Simulation summary

According to GGA-PBEsol, BaTiO₃ (perovskite, 8 f.u. cell, 2 Sr in place of Ba, 2 Zr in place of Ti) (one special quasirandom structure, stress-free, monoclinic Cm) (remark: not checked against measurements) has a lowest zone-centre optical mode frequency (40-atom cell, LO–TO splitting neglected) of 44 1/cm and a frequency of the highest zone-center optical mode (40 atoms per cell, no LO/TO splitting) of 828 1/cm.
At the rev-vdW-DF2 level, the band of the Ga-Cl stretch of Cl bonded to Ga (one mode per cell) at the reacting site after the step MoO2Cl2 → MoO2Cl* + Cl* on adsorbate-free GaAs(110) (slab model with a cell area of 1.4 nm²) (remark: not checked against measurements; the product may have lower forms) shows an IR band intensity per simulation cell (electric field along the surface normal) of 5.7 km/mol.
According to r²SCAN, a Ga atom (neighbours O at 1.78, 1.81 and 1.90 Å; H at 1.67 Å; nearest metal Ga at 3.09 Å; 1.67 Å from the defect) at an O vacancy holding one H (charge +1; as H on metal; the missing O was bonded to 2 In and 1 Ga; nearest metals Ga at 1.9 Å, In at 1.9 Å, In at 2.5 Å, Ga at 2.9 Å and Zn at 3.0 Å) in amorphous indium gallium zinc oxide with an atomic ratio of In:Ga:Zn = 2:3:1 (remark: not checked against measurements; a learned potential made the glass; without the cell's charged background, about 0.2 eV higher per unit of positive charge; with the core hole its sign may differ) has a Ga 1s binding energy shift in the initial-state approximation, relative to the Ga mean in the pristine film of 0.71 eV and a ΔE_B(Ga 1s, initial state) with respect to the same site in the defect-free cell of 0.84 eV.
According to r²SCAN, Sn-on-Ga substitutional defect near the amorphous Al₂O₃/amorphous InGa₃Zn₂O₈ heterointerface (4.3 Å deep in the a-InGa₃Zn₂O₈ layer measured from interface 1, bonded to 4 O) (remark: one site in one model; shallow levels aren't counted; includes a wider rearrangement of the stack) has a charge state stable throughout the band gap of amorphous InGa₃Zn₂O₈ of 1 e.
According to r2SCAN+rVV10, an m-HfO₂ (111) slab in vacuum (P21/c, 6 cation layers) (bare, doped with 2 N for O and 1 O vacancy per 49 Å² cell, dopants in the outermost cation layer) (remark: not checked against measurements; the k-mesh can miss a band edge) has an ionisation energy I for the face near the dopant sites of 6.17 eV, a far-side ionization potential (IP) of 6.89 eV, an electron affinity of the surface near the dopants of 2.30 eV, an electron affinity E_ea of the film face away from the dopants of 3.02 eV and a calculated energy gap (counting any surface states) of 3.87 eV.
According to optB88-vdW on rev-vdW-DF2 geometries, an ordered monolayer of the sulfonic acid C12H26O3S (R-SO3H → RSO3* + ½ H2, R = dodecyl) on pristine (111) facet of Al (coverage 4.84 molecules nm⁻², 1 per surface cell) (remark: not checked against measurements; a thicker slab binds a little more weakly) has a ΔE_rxn per molecule (vs uncoated surface + gas, negative if favourable) of -3.51 eV.
According to r2SCAN ΔSCF on r2SCAN+rVV10 geometries, a surface Si atom (bonded to 3 Co and 3 Si, and to C of the adsorbate; level with the adsorbate-free surface's top heavy atom; one of 2 alike) beside reacted InMe3 (split into CH3In (on Co and Si), CH3 (on Co and Si) and CH3 (on Si)) on clean CoSi₂(111) surface with Si–Co–Si trilayer termination (adsorbate coverage of 0.91 per nm²) (remark: its lab check passed, but had no case like this; other products may be lower) has a Si 2p3/2 binding energy (referenced to the Fermi level, calibrated to one measured line) of 99.07 eV, a XPS chemical shift of Si 2p3/2 from the substrate component of -0.32 eV, a Si 2p3/2 BE shift from the substrate line (initial-state part only) of -0.34 eV and a final-state component of the Si 2p3/2 CLS (referenced to the substrate line) of 0.02 eV.
At the r2SCAN+rVV10 level, the ligand transfer F* + AlCl3 → Cl* + AlFCl2, which hands Cl to a top Mg atom (originally bonded to 5 F) on (110) MgF₂ (in-plane supercell area: 1.58 nm2) (remark: this method missed its lab check on barriers; no saddle was found; the ligand ends on another atom) shows a forward activation barrier starting from the adsorbed reactant of 2.58 eV.